At the HSE06 level, orthorhombic SnTi2O6 in #21 (with the lattice vectors of Ti2GeO6) shows a calculated band-gap energy of 5.37 eV.

At the LDA level, hexagonal Al5Co3Ni2 in #187 shows a calculated band-gap energy of 0.00 eV.

According to AM05, LaIrGe in I41md has a calculated band-gap energy of 0.00 eV. In the lab, it shows a band gap of 0 eV (tI12 (LaPtSi), a metal, no gap).

According to LAK, trigonal GePbCSn in #156 has a calculated band-gap energy of 0.00 eV.

According to LDA (VWN), orthorhombic titanium monosilicide (TiSi) in #65 (uniaxial strain ε = +0.8% along [001]) has a calculated band-gap energy of 0.00 eV. When unstrained TiSi (Pnma) is measured, the band gap is 0 eV (metallic, no gap).

According to r²SCAN, orthorhombic HfWO4 in #65 (external pressure of 8 GPa) has a calculated band-gap energy of 0.00 eV.

According to r²SCAN, monoclinic InSc3N4 in #12 (+0.75% (001) biaxial strain) has a calculated band-gap energy of 1.35 eV.

At the LDA level, Y6ScGaN8 in C2/m shows a calculated band-gap energy of 0.28 eV.

According to GGA-PBE, hexagonal potassium arsenide (remark: doubtful: the gap is so narrow that the bands may be crossed or inverted) has a calculated band-gap energy of 0.10 eV.

According to PBE+D3(BJ), monoclinic MoTiTe4 in #11 (+1.5% (001) biaxial strain) has a calculated band-gap energy of 0.00 eV.

At the GGA-PBE level, orthorhombic GeSi2 in #44 ((001)-plane biaxial strain: +1.6%, cell clamped out of plane) shows a calculated band-gap energy of 0.43 eV.

According to revTPSS, BaCaSn2O6 in P4/mmm has a calculated band-gap energy of 1.58 eV.